First-principles data

formula, case, functional, remark, result
SiH4 adsorbed on amorphous InGaZnO4 with 6.9 OH per nm², "coverage 0.86 per nm², intact", r2SCAN+rVV10 in VASP, "not checked against measurements; one small patch, and a learned potential made the glass; the surface is metastable, as it has a lower form", binding energy to the surface (negative if bound) -0.37 eV
N₂H₄ on the bare TiN(100) surface, "molecular adsorption, coverage 0.86 nm⁻²", vdW-DF2, the same calculation in r2SCAN+rVV10 missed its lab check, binding energy to the surface (negative if bound) -0.95 eV
NMe3 adsorbed on amorphous SiO2 with 4.1 Si-CH3 per nm², "molecular adsorption, coverage 0.69 nm⁻²", rev-vdW-DF2//r2SCAN+rVV10, "not checked against measurements; one small patch, and a learned potential made the glass", binding energy to the surface (negative if bound) -0.49 eV
In(EtCp) adsorbed on bare Cu(111), "molecular adsorption, coverage 1.14 nm⁻²", vdW-DF2, the same calculation in r2SCAN+rVV10 missed its lab check, binding energy to the surface (negative if bound) -0.68 eV
Ti(OiPr)4 adsorbed on bare Ru(0001), "molecular adsorption, coverage 0.63 nm⁻²", r2SCAN+rVV10, this method missed its lab check, binding energy to the surface (negative if bound) -3.31 eV
EtSH adsorbed on bare β-Si3N4(0001), "molecular adsorption, coverage 0.67 nm⁻²", ωB97M-V//r2SCAN+rVV10, "not checked against measurements; the surface is metastable, as it has a lower form; at best metastable, as a reacted form is lower in r2SCAN+rVV10", binding energy to the surface (negative if bound) -1.93 eV
"GaCl₃/Ge(100)-p(2×2), clean surface with buckled dimers", "molecular adsorption, coverage 0.78 nm⁻²", r2SCAN+rVV10, "this method missed its lab check; counts from the monomer, though the vapour can be largely dimers", binding energy to the surface (negative if bound) -2.27 eV
"H2O adsorbed on Si(100)-(2×1), with one F on each dimer atom", "coverage 0.85 per nm², intact", r2SCAN+rVV10, not checked against measurements, binding energy to the surface (negative if bound) -0.60 eV
"LaCp3 adsorbed on hydroxylated α-Al2O3(0001), with 15.3 bridging OH per nm²", "molecular adsorption, coverage 0.73 nm⁻²", HSE06-D3//r2SCAN+rVV10, not checked against measurements, binding energy to the surface (negative if bound) -1.40 eV
BCl₃/Co(0001) adsorption system, -, r2SCAN+rVV10//rev-vdW-DF2, the same calculation in rev-vdW-DF2 missed its lab check, "ΔE_ads (negative for stable adsorption) -1.51 eV; formation energy taking HCl(g), BH₃(g) and H₂(g) as reference states -3.92 eV"
"SiMe3(NMe2) adsorbed on fluorinated monoclinic ZrO2(-111), with 18.0 F per nm²", "molecular adsorption, coverage 0.75 nm⁻²", r2SCAN+rVV10, "not checked against measurements; the surface is metastable, as it has a lower form; a bond of the surface opens", binding energy to the surface (negative if bound) -0.82 eV
AlBr2Cl adsorbed on Al-terminated Al3Ta(110), -, r2SCAN+rVV10//rev-vdW-DF2, the same calculation in rev-vdW-DF2 missed its lab check, "ΔE_ads (negative for stable adsorption) -2.52 eV; formation energy relative to Al(s), HBr(g), HCl(g) and H₂(g) -5.64 eV"
"RuCp2 adsorbed on Si0.5Ge0.5(100)-(2×1), with one H on each dimer atom", "molecular adsorption, coverage 0.82 nm⁻²", RPA@PBEsol//r2SCAN+rVV10, not checked against measurements; one random arrangement of the alloy, binding energy to the surface (negative if bound) -0.46 eV
"atomic H adsorbed on hydroxylated monoclinic HfO2(001), with 7.6 bridging OH per nm²", coverage 0.95 per nm², r2SCAN+rVV10 in VASP, not checked against measurements, binding energy to the surface (negative if bound) -0.54 eV; Ead referenced to 0.5 H₂ 1.79 eV
MoI₃/Mo(111) adsorption system, -, r2SCAN+rVV10//rev-vdW-DF2, the same calculation in rev-vdW-DF2 missed its lab check, "ΔE_ads (negative for stable adsorption) -8.81 eV; ΔEf (vs. Mo(s), HI(g), H₂(g)) -8.39 eV"
CH3CH(CH3)CH3 adsorbed on Al/Ni-terminated NiAl(110), -, optB88-vdW//rev-vdW-DF2, the same calculation in rev-vdW-DF2 missed its lab check, ΔE_ads (negative for stable adsorption) -0.45 eV; E_form using CH₄ gas and H₂ gas as references 1.45 eV
Ni(iPr-dad)2 adsorbed on Ni/Si-terminated NiSi(111), "iPr-dad: 1,4-diisopropyl-1,4-diazabutadiene", optB88-vdW//rev-vdW-DF2, the same calculation in rev-vdW-DF2 missed its lab check, "ΔE_ads (negative for stable adsorption) -2.05 eV; formation energy relative to Ni(s), CH₄(g), NH₃(g) and H₂(g) 13.35 eV"
SiH3N(C(CH3)(NCH3))(CH3) adsorbed on Ni-terminated δ-Ni2Si(100) (axes b < a < c), -, RPBE//rev-vdW-DF2, "the same calculation in rev-vdW-DF2 missed its lab check; some starts fell apart, so it may be short-lived", "ΔE_ads (negative for stable adsorption) -1.46 eV; ΔE_form (ref. CH₄(g), NH₃(g), SiH₄(g), H₂(g)) 3.81 eV"
MeNH2 adsorbed on bare anatase TiO2(101), "coverage 0.86 per nm², intact", RPA@PBEsol//r2SCAN+rVV10, -, binding energy to the surface (negative if bound) -1.35 eV
otherwise bare RuAl(110) slab with adsorbed ClSiMe3, "molecular adsorption, coverage 1.00 nm⁻²", r2SCAN+rVV10, "this method missed its lab check; at best metastable, as a reacted form is lower in r2SCAN+rVV10", binding energy to the surface (negative if bound) -0.89 eV
"atomic F adsorbed on AlN(10-10), with one F on each top Al and one H on each top N", coverage of 1.08 × 10¹⁴ cm⁻², rev-vdW-DF2//r2SCAN+rVV10, not checked against measurements; a bond of the surface opens, binding energy to the surface (negative if bound) -1.95 eV; Ead referenced to 0.5 F₂ -0.77 eV
"NH₃ adsorbate on hydroxylated hexagonal wurtzite ZnO(101̄0) with surface densities of 3.0 nm⁻² terminal OH, 3.0 nm⁻² bridging OH and 3.0 nm⁻² H₂O", "molecular adsorption, coverage 0.75 nm⁻²", ωB97M-V//r2SCAN+rVV10, not checked against measurements, binding energy to the surface (negative if bound) -0.46 eV
Rh(acac)(CO)2 adsorbed on Rh(111) precovered with 23.5 B per nm², "1.57 nm² cell, acac: acetylacetonate", RPBE//rev-vdW-DF2, the same calculation in rev-vdW-DF2 missed its lab check on clean surfaces; the surface itself rearranges; the layer has a lower arrangement that the search missed; the search may have missed a lower arrangement of the layer, ΔE_ads (negative for stable adsorption) -1.38 eV; adsorption energy difference from the bare surface (positive if weaker) -0.70 eV
C₂H₄ adsorbate on the Si termination of hexagonal MoSi₂(101̄1), -, r2SCAN+rVV10//rev-vdW-DF2, the same calculation in rev-vdW-DF2 missed its lab check, ΔE_ads (negative for stable adsorption) -1.69 eV; E_form using CH₄ gas and H₂ gas as references 0.93 eV
CF4 adsorbed on bare GaN(10-10), "coverage 1.01 per nm², intact", HSE06-D3//r2SCAN+rVV10, not checked against measurements, binding energy to the surface (negative if bound) -0.23 eV
HBr on hydroxylated β-Ga₂O₃(010) carrying 5.8 on-top and 5.8 bridging OH groups per square nanometre, "molecular adsorption, coverage 0.73 nm⁻²", RPBE-D3//r2SCAN+rVV10, "not checked against measurements; at best metastable, as a reacted form is lower in r2SCAN+rVV10", binding energy to the surface (negative if bound) -0.33 eV
SiF4 adsorbed on a free monolayer of h-BN, "coverage 0.74 per nm², intact", HSE06-D3//r2SCAN+rVV10, not checked against measurements, binding energy to the surface (negative if bound) -0.23 eV
"pyridine adsorbed on fluorinated rutile SnO2(110), with 4.7 terminal F and 4.7 bridging F per nm²", "molecular adsorption, coverage 0.78 nm⁻²", HSE06-D3//r2SCAN+rVV10, not checked against measurements; depends on the slab's thickness, binding energy to the surface (negative if bound) -1.20 eV